- thortveitite-type In2Si2O7, under an applied pressure of 3 GPa: DFT (PBEsol) electron effective mass 0.36 electron masses
- monoclinic Hf2La2O7 in P2_1: DFT (PBEsol) (remark: doubtful: two programs disagree under PBEsol) formation energy -3.57 eV per atom